Computed values

According to r2SCAN+rVV10, Cu2InAlO4 (P-3m1) has a me* of 0.56 m0.
According to TPSS, a neutral Ge antisite on the Zr site in scheelite-type zirconium germanate (24-atom supercell, referenced to the pure elements) (remark: doubtful: it includes the strain energy of another functional's geometry) has a defect formation enthalpy ΔHf of 7.65 eV.
According to PBE+D2, the (110) surface of Li4NH (I41/a) (3.4 Å film) has a valence band maximum below the vacuum level of 2.69 eV.
According to PET-MAD-S 1.6 (machine-learned potential), trigonal Zn3Hg5CdMg3S12 (P31m) has a volume per atom of 23.5 A^3/atom.
According to LDA, the (110) facet of tetragonal ordered Sc0.6In0.2Al0.2N (I4mm) (d_slab = 6.7 Å) has an electron affinity χ of 3.26 eV.
According to PBE, a (11-20) film of LiPd (about 10 Å thick) (remark: doubtful) has a DOS within ~0.2 eV of EF of 0.354 states/eV per atom.
According to PBEsol+D3(BJ), monoclinic indium gallium nitride InGa2N3 (Cm) has a volume per atom of 12.6 A^3/atom.
According to r²SCAN, monoclinic yttrium scandium aluminum nitride YScAl4N6 (Cm) has a directional harmonic mean hole mass ⟨1/mh*⟩⁻¹ of 0.507 m0 and an alloy formation enthalpy from the C2/m parent compounds YSc5N6 and YAl5N6 of 76.04 meV per atom.
At the PBEsol level, a neutral Fe antisite on the Pt site in rhombohedral Pt-Co-Fe compound PtCoFe6 (R-3m) (32-atom supercell) shows a DOS within ~0.4 eV of EF of 0.754 states/eV per atom, a spin polarization P close to the Fermi level of -20.10 %, a cell spin magnetic moment of 73.44 Bohr magnetons and a maximum site-projected spin moment of 2.737 Bohr magnetons.
At the LDA level, the (11-20) facet of rhombohedral ordered YSc0.5In0.5N2 (R3m) (d_slab = 6.7 Å) shows a calculated minimum vertical band gap of 1.156 eV.
At the PBE+D3(BJ) level, the neutral Bi vacancy in hexagonal Tl-Bi compound TlBi2 (P6/mmm) (supercell of 36 atoms, under bismuth-rich conditions) (remark: doubtful: it includes the strain energy of another functional's geometry) shows a defect formation enthalpy ΔHf of 0.82 eV.
According to PBEsol, W3Mo2Si10 (C2/m) has a formation enthalpy of -0.51 eV/atom.
According to PBE, the neutral Al self-interstitial in monoclinic AlGa2NAs2 (Pm) (24-atom supercell, referenced to the pure elements) has a defect formation enthalpy ΔHf of 1.41 eV.
According to r²SCAN, the neutral As vacancy in tetragonal Mg3Li2As2S (P4/mmm) (32-atom supercell) has a DOS within ~0.4 eV of EF of 0.140 states/eV per atom.
At the GFN1-xTB (tight binding) level, orthorhombic ordered W0.5Mo0.5ZrSe4 (Pmm2) (remark: doubtful: it relaxed to a cell whose proportions differ from the given one's by over 8%) shows a volume per atom of 21.6 A^3/atom.
At the PBE level, the (010) surface of In2GaAsSb2 (Imm2) (20.2 Å film) shows a mean NN distance of 2.661 angstrom, a geometric slab thickness excluding atomic radii of 18.36 angstrom and a shortest interatomic distance of 2.600 angstrom.